GGA-PBEsol run on CsHgBiF6 (P3) finished: hole mass (harmonic mean over directions) = 2.323 m_e, shear modulus (Hill average) = 8.16 GPa, Young's modulus (Hill average) = 23.39 GPa, elastic constant C11 = 74.12 GPa, elastic constant C12 = 41.97 GPa
DFT-LDA run on AgPCO (P2_1/m) finished: hole mass (harmonic mean over directions) = 0.398 m_e, shear modulus (Hill average) = 6.75 GPa, Young's modulus (Hill average) = 17.67 GPa, Poisson's ratio (Hill average) = 0.310
sX-LDA run on Sr2ZnSeO6 (Fm-3m) finished: hole mass (harmonic mean over directions) = 1.122 m_e
r2SCAN+D3(BJ) run on HfPt3S6Se2 (P3m1) finished: hole mass (harmonic mean over directions) = 1.347 m_e
GGA-PBEsol run on PbV2O6 (P-31m) (remark: doubtful: the gap is so narrow that the bands may be inverted) finished: hole mass (harmonic mean over directions) = 0.606 m_e
r2SCAN+D3(BJ)-ATM run on Ca2MgB2O6 (C2/m) (remark: doubtful) finished: hole mass (harmonic mean over directions) = 1.544 m_e
SOGGA11 run on Na2AcBiSe4 (P2/m) finished: hole mass (harmonic mean over directions) = 0.596 m_e
r2SCAN+SOC run on Cs2PtS2 (Immm) finished: hole mass (harmonic mean over directions) = 1.213 m_e